Simulation summary

harmonic transition-state theory on r²SCAN+rVV10//rev-vdW-DF2 predicts that the surface reaction cyclo[C(CH₂CH₃)CH₂CH₂CH₂CH₂](ads) → cyclo[C(CH₂CH₃)CH₂CH₂CH₂CH](ads) + H(ads) on Ru(101̄1) (remark: the same calculation in rev-vdW-DF2 missed its lab check on barriers) has a log10(k_1/s⁻¹), forward step, T = 200 °C of 13.0, a log10(k_1/s⁻¹), forward step, T = 300 °C of 13.1, a log10(k_1/s⁻¹), forward step, T = 400 °C of 13.1 and a log10 of the reverse rate coefficient in s⁻¹ per surface site at 300 °C, for unit coverages of the reacting species of 5.0.

harmonic transition-state theory on optB88-vdW//rev-vdW-DF2 predicts that CH₃CO(ads) → CH₃C(ads) + O(ads) on the Mo(111) surface (remark: the same calculation in rev-vdW-DF2 missed its lab check on barriers) has a log10(k_1/s⁻¹), forward step, T = 200 °C of 9.1, a log10(k_1/s⁻¹), forward step, T = 300 °C of 9.8, a log10(k_1/s⁻¹), forward step, T = 400 °C of 10.3 and a log10 of the reverse rate coefficient in s⁻¹ per surface site at 300 °C, for unit coverages of the reacting species of -1.2.

harmonic transition-state theory on optB88-vdW//rev-vdW-DF2 gives the reaction H2* + F* → HF* + H* on Rh(111) (remark: the same calculation in rev-vdW-DF2 missed its lab check on barriers) a common logarithm of the rate constant of the forward reaction in s⁻¹ per site, at 200 °C and unit coverages of 10.2, a common logarithm of the rate constant of the forward reaction in s⁻¹ per site, at 300 °C and unit coverages of 10.5, a common logarithm of the rate constant of the forward reaction in s⁻¹ per site, at 400 °C and unit coverages of 10.7 and a log10 of the reverse rate coefficient in s⁻¹ per surface site at 300 °C, for unit coverages of the reacting species of 7.2.

harmonic transition-state theory on RPBE//rev-vdW-DF2 gives SiHCH₃(ads) → CH₃(ads) + SiH(ads) on δ-Ni₂Si(100) with Ni termination, axes b < a < c a log10(k_1/s⁻¹), forward step, T = 200 °C of 1.5, a log10(k_1/s⁻¹), forward step, T = 300 °C of 3.4, a log10(k_1/s⁻¹), forward step, T = 400 °C of 4.8 and a log10 of the reverse rate coefficient in s⁻¹ per surface site at 300 °C, for unit coverages of the reacting species of 8.5.

harmonic transition-state theory on optB88-vdW//rev-vdW-DF2 gives SiBr₂N(CH₃)₂(ads) → SiBrN(CH₃)₂(ads) + Br(ads) on Si-terminated Mo₃Si(110) (remark: the same calculation in rev-vdW-DF2 missed its lab check on barriers; no saddle was found on the path) a log10(k_1/s⁻¹), forward step, T = 200 °C of 12.6, a log10(k_1/s⁻¹), forward step, T = 300 °C of 13.1, a log10(k_1/s⁻¹), forward step, T = 400 °C of 13.1 and a log10 of the reverse rate coefficient in s⁻¹ per surface site at 300 °C, for unit coverages of the reacting species of 11.7.

harmonic transition-state theory on optB88-vdW//rev-vdW-DF2 gives the dissociation of adsorbed SiH₃N(CH₃)₂ into adsorbed SiH₂N(CH₃)₂ and H on the Co/Si-terminated CoSi(100) surface (remark: the same calculation in rev-vdW-DF2 missed its lab check on barriers; it probably has a faster way to split) a log10(k_1/s⁻¹), forward step, T = 200 °C of 12.6, a log10(k_1/s⁻¹), forward step, T = 300 °C of 12.7, a log10(k_1/s⁻¹), forward step, T = 400 °C of 12.8, a log10 of the reverse rate coefficient in s⁻¹ per surface site at 300 °C, for unit coverages of the reacting species of 11.9 and a reactive sticking coefficient at 300 °C (log10) of 0.0.

harmonic transition-state theory on rev-vdW-DF2 predicts that SiH₃N(C(CH₃)(NCH₃))(CH₃)* → Me-amd* + SiH₃* on the Si-terminated NiSi₂(111) surface (Me-amd: N,N'-dimethylacetamidinate) (remark: this method missed its lab check on barriers; it probably has a faster way to split) has a log10(k_1/s⁻¹), forward step, T = 200 °C of 8.3, a log10(k_1/s⁻¹), forward step, T = 300 °C of 8.9, a log10(k_1/s⁻¹), forward step, T = 400 °C of 9.4, a log10 of the reverse rate coefficient in s⁻¹ per surface site at 300 °C, for unit coverages of the reacting species of 1.6 and a reactive sticking coefficient at 300 °C (log10) of -1.1.

harmonic transition-state theory on r²SCAN+rVV10//rev-vdW-DF2 predicts that the reaction of adsorbed Al(C₂H₅)₃F with adsorbed TiF₃ to give adsorbed Al(C₂H₅)₂F and adsorbed Ti(C₂H₅)F₃ on Al-terminated γ-TiAl(110) (remark: the same calculation in rev-vdW-DF2 missed its lab check on barriers; the energy of spin polarization is rev-vdW-DF2's; a lower minimum lies just before the saddle; the slab's lower magnetic state isn't used) has a common logarithm of the rate constant of the forward reaction in s⁻¹ per site, at 200 °C and unit coverages of 6.6, a common logarithm of the rate constant of the forward reaction in s⁻¹ per site, at 300 °C and unit coverages of 7.7 and a common logarithm of the rate constant of the forward reaction in s⁻¹ per site, at 400 °C and unit coverages of 8.4.

harmonic transition-state theory on rev-vdW-DF2 predicts that the reaction Me-amd* + HI* → HMe-amd* + I* on Ni(111) (HMe-amd: N,N'-dimethylacetamidine, Me-amd: N,N'-dimethylacetamidinate) (remark: this method missed its lab check on barriers) has a common logarithm of the rate constant of the forward reaction in s⁻¹ per site, at 200 °C and unit coverages of 11.4, a common logarithm of the rate constant of the forward reaction in s⁻¹ per site, at 300 °C and unit coverages of 11.6, a common logarithm of the rate constant of the forward reaction in s⁻¹ per site, at 400 °C and unit coverages of 11.8 and a log10 of the reverse rate coefficient in s⁻¹ per surface site at 300 °C, for unit coverages of the reacting species of -0.1.

harmonic transition-state theory on r²SCAN+rVV10//rev-vdW-DF2 gives the reaction Si2* → 2 Si* on Si-terminated tetragonal WSi2(112) (remark: the same calculation in rev-vdW-DF2 missed its lab check on barriers; the surface itself rearranges; the saddle has no imaginary mode on a rigid slab) a log10(k_1/s⁻¹), forward step, T = 200 °C of 9.2, a log10(k_1/s⁻¹), forward step, T = 300 °C of 9.8 and a log10(k_1/s⁻¹), forward step, T = 400 °C of 10.3.

harmonic transition-state theory on RPBE//rev-vdW-DF2 predicts that H loss from C₂H₂* to give CHC* and H* on Si-terminated C49-TiSi₂(021) (a axis shortest, b axis longest) has a log10(k_1/s⁻¹), forward step, T = 200 °C of 7.7, a log10(k_1/s⁻¹), forward step, T = 300 °C of 8.7, a log10(k_1/s⁻¹), forward step, T = 400 °C of 9.4, a log10 of the reverse rate coefficient in s⁻¹ per surface site at 300 °C, for unit coverages of the reacting species of 9.5 and a reactive sticking coefficient at 300 °C (log10) of 0.0.

harmonic transition-state theory on r²SCAN+rVV10//rev-vdW-DF2 gives the splitting of adsorbed N₂ into 2 adsorbed nitrogen atoms on the iridium (111) surface carrying 7.8 NH species per square nanometer (1.03 nm² of surface per periodic cell) (remark: the same calculation in rev-vdW-DF2 missed its lab check on clean surfaces' barriers; the layer rearranges into a higher form than its reference, and a lower one may exist) a log10(k_1/s⁻¹), forward step, T = 200 °C of -26.2, a log10(k_1/s⁻¹), forward step, T = 300 °C of -19.5, a log10(k_1/s⁻¹), forward step, T = 400 °C of -14.8, a log10 of the reverse rate coefficient in s⁻¹ per surface site at 300 °C, for unit coverages of the reacting species of -4.5 and a log10 of the unblocked reaction probability per gas-surface encounter at 300 °C (no blocking by the layer) of -30.4.

harmonic transition-state theory on rev-vdW-DF2 predicts that AlF₂(ads) → AlF(ads) + F(ads) on Al-terminated RuAl(100) (remark: this method missed its lab check on barriers) has a log10(k_1/s⁻¹), forward step, T = 200 °C of 6.8, a log10(k_1/s⁻¹), forward step, T = 300 °C of 7.9, a log10(k_1/s⁻¹), forward step, T = 400 °C of 8.7 and a log10 of the reverse rate coefficient in s⁻¹ per surface site at 300 °C, for unit coverages of the reacting species of 10.9.

harmonic transition-state theory on RPBE//rev-vdW-DF2 predicts that loss of one I atom from adsorbed SiI₃N(CH₃)₂ to the surface, forming SiI₂N(CH₃)₂* and I*, on Si-terminated MoSi₂(112) in the tetragonal phase (remark: the reactant is unbound in this method, so this means little) has a log10(k_1/s⁻¹), forward step, T = 200 °C of 9.6, a log10(k_1/s⁻¹), forward step, T = 300 °C of 10.2 and a log10(k_1/s⁻¹), forward step, T = 400 °C of 10.6.

harmonic transition-state theory on optB88-vdW//rev-vdW-DF2 gives the SiN(a) → N(a) + Si(a) dissociation step on the Al/Rh-terminated RhAl(110) facet (remark: the same calculation in rev-vdW-DF2 missed its lab check on barriers; only an estimate, as no saddle converged) a log10(k_1/s⁻¹), forward step, T = 200 °C of 0.9, a log10(k_1/s⁻¹), forward step, T = 300 °C of 3.0, a log10(k_1/s⁻¹), forward step, T = 400 °C of 4.5 and a log10 of the reverse rate coefficient in s⁻¹ per surface site at 300 °C, for unit coverages of the reacting species of 7.5.

harmonic transition-state theory on RPBE//rev-vdW-DF2 predicts that CH₃CH(ads) → CH₂CH(ads) + H(ads) on Al-terminated Al₃Ti(110) has a log10(k_1/s⁻¹), forward step, T = 200 °C of 0.0, a log10(k_1/s⁻¹), forward step, T = 300 °C of 2.2, a log10(k_1/s⁻¹), forward step, T = 400 °C of 3.7 and a log10 of the reverse rate coefficient in s⁻¹ per surface site at 300 °C, for unit coverages of the reacting species of 7.7.

harmonic transition-state theory on rev-vdW-DF2 gives the reaction Ta((CH3)3CNH)(NH3)* → Ta((CH3)3CNH)(NH2)* + H* on N-terminated ε-TaN(10-11) (remark: this method missed its lab check on barriers; the barrier may be too low, as DFT didn't follow the whole path) a log10(k_1/s⁻¹), forward step, T = 200 °C of 8.6, a log10(k_1/s⁻¹), forward step, T = 300 °C of 9.3, a log10(k_1/s⁻¹), forward step, T = 400 °C of 9.7 and a log10 of the reverse rate coefficient in s⁻¹ per surface site at 300 °C, for unit coverages of the reacting species of -3.0.

harmonic transition-state theory on r²SCAN+rVV10//rev-vdW-DF2 gives the reaction Ti(N(CH3)2)2Cp(NH)* → Ti(N(CH3)2)2CpN* + H* on N/Ti-terminated TiN(100) (remark: the same calculation in rev-vdW-DF2 missed its lab check on barriers) a log10(k_1/s⁻¹), forward step, T = 200 °C of -3.1, a log10(k_1/s⁻¹), forward step, T = 300 °C of -0.2, a log10(k_1/s⁻¹), forward step, T = 400 °C of 1.9 and a log10 of the reverse rate coefficient in s⁻¹ per surface site at 300 °C, for unit coverages of the reacting species of 5.0.

harmonic transition-state theory on rev-vdW-DF2 predicts that the reaction Ni(NO)* → Ni* + NO* on Al/Ni-terminated NiAl(110) (remark: this method missed its lab check on barriers; an earlier saddle may be higher) has a log10(k_1/s⁻¹), forward step, T = 200 °C of 4.0, a log10(k_1/s⁻¹), forward step, T = 300 °C of 5.2, a log10(k_1/s⁻¹), forward step, T = 400 °C of 6.1 and a log10 of the reverse rate coefficient in s⁻¹ per surface site at 300 °C, for unit coverages of the reacting species of 8.7.

harmonic transition-state theory on RPBE//rev-vdW-DF2 gives the reaction Rh(acac)2* + H* → Rh(acac)* + Hacac* on Si-terminated MnP-type RhSi(011) (axes b < a < c) (Hacac: acetylacetone (enol), acac: acetylacetonate) a common logarithm of the rate constant of the forward reaction in s⁻¹ per site, at 200 °C and unit coverages of -1.9, a common logarithm of the rate constant of the forward reaction in s⁻¹ per site, at 300 °C and unit coverages of 0.7, a common logarithm of the rate constant of the forward reaction in s⁻¹ per site, at 400 °C and unit coverages of 2.5 and a log10 of the reverse rate coefficient in s⁻¹ per surface site at 300 °C, for unit coverages of the reacting species of 2.6.

harmonic transition-state theory on optB88-vdW//rev-vdW-DF2 gives decomposition of adsorbed CCCCC to adsorbed CCC and adsorbed C2 on Al/Sc-terminated Al₃Sc(111) (remark: the same calculation in rev-vdW-DF2 missed its lab check on barriers; the surface itself rearranges) a log10(k_1/s⁻¹), forward step, T = 200 °C of 1.3, a log10(k_1/s⁻¹), forward step, T = 300 °C of 3.4, a log10(k_1/s⁻¹), forward step, T = 400 °C of 4.8 and a log10 of the reverse rate coefficient in s⁻¹ per surface site at 300 °C, for unit coverages of the reacting species of 0.3.

harmonic transition-state theory on optB88-vdW//rev-vdW-DF2 predicts that the reaction tmm* → CH2CCH2* + CH2* on Cu(111) (tmm: trimethylenemethane) (remark: the same calculation in rev-vdW-DF2 missed its lab check on barriers; the saddle has no imaginary mode on a rigid slab) has a log10(k_1/s⁻¹), forward step, T = 200 °C of -8.4, a log10(k_1/s⁻¹), forward step, T = 300 °C of -4.6, a log10(k_1/s⁻¹), forward step, T = 400 °C of -2.0 and a log10 of the reverse rate coefficient in s⁻¹ per surface site at 300 °C, for unit coverages of the reacting species of 10.3.

harmonic transition-state theory on rev-vdW-DF2 gives the surface reaction CH₃NCH* → CH₃N* + CH* on the Si termination of TiSi(210) indexed with b < c < a (remark: this method missed its lab check on barriers) a log10(k_1/s⁻¹), forward step, T = 200 °C of 5.3, a log10(k_1/s⁻¹), forward step, T = 300 °C of 6.7, a log10(k_1/s⁻¹), forward step, T = 400 °C of 7.8 and a log10 of the reverse rate coefficient in s⁻¹ per surface site at 300 °C, for unit coverages of the reacting species of -1.6.

harmonic transition-state theory on r²SCAN+rVV10//rev-vdW-DF2 predicts that the reaction AlClI2* → AlI2* + Cl* on Al/Co-terminated CoAl(110) (remark: the same calculation in rev-vdW-DF2 missed its lab check on barriers; an adsorbate has partly split; the slab's lower magnetic state isn't used) has a log10(k_1/s⁻¹), forward step, T = 200 °C of 1.0, a log10(k_1/s⁻¹), forward step, T = 300 °C of 3.1 and a log10(k_1/s⁻¹), forward step, T = 400 °C of 4.5.

harmonic transition-state theory on optB88-vdW//rev-vdW-DF2 predicts that the N(CH₃)₂ + N₂H₄ → HN(CH₃)₂ + NH₂NH reaction with all species adsorbed on Hf/N-terminated HfN(100) (remark: the same calculation in rev-vdW-DF2 missed its lab check on barriers; the program warned about an electronic state; a lower minimum lies just before the saddle) has a common logarithm of the rate constant of the forward reaction in s⁻¹ per site, at 200 °C and unit coverages of 13.0, a common logarithm of the rate constant of the forward reaction in s⁻¹ per site, at 300 °C and unit coverages of 13.1 and a common logarithm of the rate constant of the forward reaction in s⁻¹ per site, at 400 °C and unit coverages of 13.1.

harmonic transition-state theory on r²SCAN+rVV10//rev-vdW-DF2 predicts that the reaction Hf(N(CH3)2)* → Hf* + N(CH3)2* on Si-terminated HfSi(210) (axes b < c < a) (remark: the same calculation in rev-vdW-DF2 missed its lab check on barriers) has a log10(k_1/s⁻¹), forward step, T = 200 °C of -4.0, a log10(k_1/s⁻¹), forward step, T = 300 °C of -1.0, a log10(k_1/s⁻¹), forward step, T = 400 °C of 1.2 and a log10 of the reverse rate coefficient in s⁻¹ per surface site at 300 °C, for unit coverages of the reacting species of 9.4.

harmonic transition-state theory on rev-vdW-DF2 gives the reaction Ir(acac)(CO)2* → Ir(CH3C(O)CHC(CH2)O)(CO)2* + H* on Si-terminated IrSi(011) (axes b < a < c) (acac: acetylacetonate) (remark: this method missed its lab check on barriers) a log10(k_1/s⁻¹), forward step, T = 200 °C of 8.5, a log10(k_1/s⁻¹), forward step, T = 300 °C of 9.1, a log10(k_1/s⁻¹), forward step, T = 400 °C of 9.5 and a reactive sticking coefficient at 300 °C (log10) of 0.0.

harmonic transition-state theory on optB88-vdW//rev-vdW-DF2 predicts that the reaction Ir(C2H5)F5* + H* → IrF5* + C2H6* on Al/Ir-terminated IrAl(110) (remark: the same calculation in rev-vdW-DF2 missed its lab check on barriers; only an estimate, as no saddle converged) has a common logarithm of the rate constant of the forward reaction in s⁻¹ per site, at 200 °C and unit coverages of 1.0, a common logarithm of the rate constant of the forward reaction in s⁻¹ per site, at 300 °C and unit coverages of 3.0, a common logarithm of the rate constant of the forward reaction in s⁻¹ per site, at 400 °C and unit coverages of 4.4 and a log10 of the reverse rate coefficient in s⁻¹ per surface site at 300 °C, for unit coverages of the reacting species of -7.3.

harmonic transition-state theory on rev-vdW-DF2 predicts that the reaction Cu(dmap)2* → Cu(CH3N(CH3)CH2CH(CH2)O)(dmap)* + H* on Al-terminated θ-CuAl2(001) precovered with 5.5 CH3 per nm² (1.83 nm² cell, dmap: 1-dimethylamino-2-propoxide) (remark: this method missed its lab check on clean surfaces' barriers; the surface itself rearranges; the layer rearranges into a higher form than its reference, and a lower one may exist; may be too fast, as any rise to the separated fragments isn't counted) has a log10(k_1/s⁻¹), forward step, T = 200 °C of -3.0, a log10(k_1/s⁻¹), forward step, T = 300 °C of -0.2, a log10(k_1/s⁻¹), forward step, T = 400 °C of 1.7 and a log10 of the unblocked reaction probability per gas-surface encounter at 300 °C (no blocking by the layer) of 0.0.

harmonic transition-state theory on optB88-vdW//rev-vdW-DF2 predicts that the reaction Al(N(CH3)2)(C2H5)* → Al(C2H5)* + N(CH3)2* on Al-terminated Al3Ta(110) (remark: the same calculation in rev-vdW-DF2 missed its lab check on barriers) has a log10(k_1/s⁻¹), forward step, T = 200 °C of 3.6, a log10(k_1/s⁻¹), forward step, T = 300 °C of 5.3, a log10(k_1/s⁻¹), forward step, T = 400 °C of 6.6 and a log10 of the reverse rate coefficient in s⁻¹ per surface site at 300 °C, for unit coverages of the reacting species of 9.6.

harmonic transition-state theory on RPBE//rev-vdW-DF2 predicts that splitting of W(C₂H₅)Cl₄* into co-products WCl₄* and C₂H₅* on the (110) face of tungsten (remark: only an estimate, as no saddle converged) has a log10(k_1/s⁻¹), forward step, T = 200 °C of 6.7, a log10(k_1/s⁻¹), forward step, T = 300 °C of 7.7, a log10(k_1/s⁻¹), forward step, T = 400 °C of 8.4 and a log10 of the reverse rate coefficient in s⁻¹ per surface site at 300 °C, for unit coverages of the reacting species of 4.0.

harmonic transition-state theory on optB88-vdW//rev-vdW-DF2 gives cyclo[C(CCH₃)CHCHCHCH]* -> cyclo[C(CCH₃)CCHCHCH]* + H* on Si-terminated CoSi₂(111) (remark: the same calculation in rev-vdW-DF2 missed its lab check on barriers) a log10(k_1/s⁻¹), forward step, T = 200 °C of 9.2, a log10(k_1/s⁻¹), forward step, T = 300 °C of 10.0, a log10(k_1/s⁻¹), forward step, T = 400 °C of 10.5 and a log10 of the reverse rate coefficient in s⁻¹ per surface site at 300 °C, for unit coverages of the reacting species of 8.8.